Calculated properties

When Ba4Te3S (P2/c) is calculated with r2SCAN+rVV10, the m_e* is 0.41 m_e.
We ran r2SCAN+rVV10 on Y5Au2Te2 (Cmce) and found that its atomic volume is 26.8 A^3/atom.
We ran r²SCAN on LaTaN2 (Pnma) and found that its ⟨q_Bader⟩(La) is 1.58 e, its ⟨q_Bader⟩(Ta) is 1.96 e and its ⟨q_Bader⟩(N) is -1.77 e.
When Ti2VGa (Ama2) is calculated with r²SCAN, the modulus of rigidity is 65.4 GPa, the Young's modulus is 166 GPa, the Poisson coefficient is 0.27, the crystallographic density D_x is 5.78 g/cm^3, the modulus of hydrostatic compression is 122 GPa and the universal anisotropic index is 0.06.